monoclinic CsSrAsO₄ in P2₁/m | DFT-r2SCAN | density: 4.28 g/cm³ | cohesive energy per atom: 4.63 eV/atom
cubic K₃TeO₄F in P4̄3m | DFT-r2SCAN | density: 3.00 g/cm³ | decomposition energy (negative if stable): 46 meV per atom | cohesive energy per atom: 3.71 eV/atom
rhombohedral CsRb₂Ag₃Bi₂ in R3m | DFT-r2SCAN | density: 5.91 g/cm³ | decomposition energy (negative if stable): 27 meV per atom | cohesive energy per atom: 2.24 eV/atom
monoclinic AlGeTe₃ in C2/m | r²SCAN+D4 | density: 5.31 g/cm³ | decomposition energy (negative if stable): -1 meV per atom